Ti4Ta2MoWSi8 (space group Amm2)
functional: SCAN
remark: doubtful: it includes the strain energy of another functional's geometry
energy of mixing ΔE<sub>mix</sub> (reference states: Ti<sub>2</sub>TaMoSi<sub>4</sub> and Ti<sub>2</sub>TaWSi<sub>4</sub>, both in space group Pmm2): -0.399 meV/atom